{"formula": "cubic BaPt4In", "sg": "#216", "xc": "PET-OMat-S (machine-learned potential)", "remark": "without LO-TO splitting", "maximum zone-center phonon frequency (no LO-TO splitting) [1/cm]": 179}
{"formula": "rhombohedral NiMoO3", "sg": "#148", "case": "biaxially strained by -1% in the (0001) plane", "xc": "r2SCAN", "N(E) within ~0.2 eV of EF [states/eV per atom]": 0.283, "spin polarisation near the Fermi level [%]": 79.14, "maximum spin magnetic moment on a single atom [Bohr magnetons]": 1.479, "energy relative to the unstrained structure [meV per atom]": 2.050, "direction-averaged in-plane stress σip (positive for tension) [GPa]": -3.333}
{"formula": "InBNP", "sg": "R3m", "case": "at 10 GPa", "xc": "HSEsol", "atomic volume [Å^3/atom]": 12.7}
{"formula": "tetragonal WTa2Al", "sg": "#131", "xc": "EAM (force field)", "remark": "doubtful: the cell is unstable against strain in DFT", "Voigt–Reuss–Hill shear modulus [GPa]": 71.13, "Young's modulus (Voigt–Reuss–Hill average) [GPa]": 189.8, "c11 [GPa]": 355.1, "c12 [GPa]": 125.3, "c13 [GPa]": 115.2, "c33 [GPa]": 300.6}